crystal & symmetry & theory & G [GPa] & Young's modulus [GPa] \\
\hline
GdPd & Cmcm, orthorhombic & r²SCAN & 23 & 64 \\
Y2Co2Cu & Immm & r²SCAN & 35 & 93 \\
Ag3AsSe4 & Pmn21, orthorhombic & r²SCAN & 11 & 30 \\
Y5Al2O2 & Imma & r²SCAN & 34 & 88 \\
weberite-type Ag2NiCrF7 & Imma & r2SCAN+U & 26 & 70 \\
CdZn7Se8 & F-43m & r²SCAN & 27 & 71 \\
Sr3Ga3N5 & P-1, triclinic & r2SCAN+rVV10 & 50 & 129 \\
Nb2Ru3Sn2 & R3m, rhombohedral & r²SCAN & 91 & 238 \\
MoB3 (molybdenum triboride) & R-3m, rhombohedral & GGA-PBEsol & 232 & 547 \\
Ti2Ru & I4/mmm, tetragonal & r²SCAN & 88 & 226 \\
CeRh2Au & P4/mmm, tetragonal & r²SCAN & 56 & 152 \\
CuBe2GaTe4 & I-42m, tetragonal & r2SCAN+rVV10 & 34 & 86 \\
Y3Si2 & P4/mbm, tetragonal & DFT-LDA & 50 & 125 \\
Y7ScO12 & C2/c, monoclinic & r²SCAN & 67 & 176 \\
chalcopyrite lithium gallium telluride & I-42d, tetragonal & r2SCAN+rVV10 & 14 & 37 \\
Y10Sn3Sb3 & P-62m & r2SCAN+rVV10 & 46 & 114 \\
AgGaV2O7 & P-1, triclinic & r2SCAN+U & 40 & 105 \\
Sr4Ga3Ge & Pmm2, orthorhombic & r2SCAN+rVV10 & 23 & 56 \\
Rb6Na4Tl13 & Im-3, cubic & r2SCAN+rVV10 & 9 & 24 \\
Li3Cr2(PO4)2F2 & P-1, triclinic & r2SCAN+U & 54 & 134 \\
inverse perovskite Ca3TlN & - & r2SCAN+rVV10 & 39 & 95 \\
CaCd3O4 & Cmmm & r²SCAN & 57 & 151 \\
Cs3AgTe2 & R-3c, rhombohedral & r2SCAN+rVV10 & 3 & 7 \\
ThFeAsN & P4/nmm, tetragonal & r²SCAN & 50 & 126 \\